First-principles data

crystal  symmetry  system  method  remark  result
Ca<sub>2</sub>Mg<sub>3</sub>Rh  R-3m  -  r2SCAN  -  spectral width of the indefinite-permittivity range 0.00 eV; average interband ε₂ between 800 and 2500 nm 39
Ca4SnBi2  C2/m  -  r²SCAN+rVV10  -  imaginary part of the dielectric constant due to interband transitions at 3 eV 12; imaginary part of the dielectric constant due to interband transitions at 5 eV 6.0
RbMnOsO6  P312  -  r2SCAN  -  average QTAIM charge of Rb 0.92 e; average QTAIM charge of Mn 1.99 e; average QTAIM charge of Os 2.73 e; average QTAIM charge of O -0.94 e
Sr2Au4Sn3Sb  P-4m2  -  r2SCAN  -  spectral width of the indefinite-permittivity range 0.00 eV; average interband ε₂ between 800 and 2500 nm 36
Ag<sub>2</sub>BiF<sub>6</sub>  C2/m  -  r2SCAN  elastically unstable  volumetric mass density 5.99 g/cm3
RbLiTeS<sub>3</sub>  Cmcm  -  r²SCAN+rVV10  -  c-axis electron effective mass 0.052 m0; electron m* (∥ a) 1.5 m0
NbMnAl  Imma  -  r2SCAN  -  N_4d(E<sub>F</sub>) of Nb in states/(eV·Nb atom) 0.39; N_3d(E<sub>F</sub>) of Mn in states/(eV·Mn atom) 0.38; N_3p(E<sub>F</sub>) of Al in states/(eV·Al atom) 0.11
SrAu<sub>4</sub>In  F-43m  -  r2SCAN  -  unscreened Drude plasma energy 4.80 eV; lowest plasmon excitation energy 9.25 eV; plasmonic quality factor −ε<sub>1</sub>/ε<sub>2</sub> at 633 nm 0.66; solar absorptance at zero transmittance 36 %; luminous transmittance T<sub>lum</sub> for a 10 nm thin film 31 %; average interband ε₂ between 800 and 2500 nm 34
VMnRuRh  F-43m  -  r2SCAN  -  reflectance at 450 nm 64 %; reflectance at 550 nm 65 %; reflectance at 633 nm 66 %; reflectance at 650 nm 66 %
YCdCr2O8  I-4m2  -  r²SCAN+U  -  volume 13.1 Å³ per atom
C<sub>2</sub>H<sub>2</sub>Cl<sub>2</sub>Cu<sub>2</sub>N<sub>3</sub>  Pnna  -  r²SCAN+rVV10  -  μ_0M_s 0.082 T
Au<sub>5</sub>ZnGa  Cmcm  -  r2SCAN  -  real part ε<sub>1</sub> of the complex permittivity for 633 nm light -14; optical dielectric constant (imaginary part, 633 nm) 17
Ni<sub>5</sub>SnS<sub>2</sub>  I4/mmm  Mössbauer hyperfine parameters of 119Sn  r²SCAN+rVV10  -  Sn isomer shift relative to CaSnO<sub>3</sub> or SnO<sub>2</sub> 1.37 mm/s; nuclear quadrupole splitting of Sn -0.07 mm/s; principal EFG component V<sub>zz</sub> at the Sn site 0.87 ×10²¹ V/m²; asymmetry parameter η of the Sn EFG tensor 0.00
Ca<sub>4</sub>IrGa<sub>3</sub>  Pmm2  -  r2SCAN  -  L* (CIELAB colour) 77; colour parameter a* -2; color parameter b* 7; CIELAB chroma C* 7
MnTiTe<sub>4</sub>  P2/m  -  r²SCAN+rVV10  -  μ_0M_s 0.23 T; spin polarization ratio at the Fermi level 62 %
Ir<sub>3</sub>InB<sub>2</sub>  Pmma  -  r2SCAN  -  volumetric mass density 15.4 g/cm3